Computed values

| Crystal | System | Theory | Remark | log10 γ (reaction probability per gas-phase collision with the surface, no blocking by the layer, 300 °C) |
|---|---|---|---|---|
| *HCOOH → *CHOH + *O on PF₃*-precovered Ru(0001), 2.9 PF₃* nm⁻² | 1.02 nm² of surface per periodic cell | harmonic transition-state theory on optB88-vdW//rev-vdW-DF2 | the same calculation in rev-vdW-DF2 missed its lab check on clean surfaces' barriers; any barrier to entering the layer is left out | -2.9 |
| the reaction Mo(C6H6)2* → Mo(C6H6)* + C6H6* on Si-terminated tetragonal MoSi2(112) precovered with 6.1 Cl per nm² | 1.65 nm² cell | harmonic transition-state theory on r2SCAN+rVV10//rev-vdW-DF2 | the same calculation in rev-vdW-DF2 missed its lab check on clean surfaces' barriers; the barrier may be too high, as the path starts above the reactants' lowest state; the surface itself rearranges; the layer rearranges into a higher form than its reference, and a lower one may exist; the search may have missed a lower arrangement of the layer; may include a further rebuilding of the surface; only an estimate, as no saddle converged; may be too fast, as any rise to the separated fragments isn't counted | -12.6 |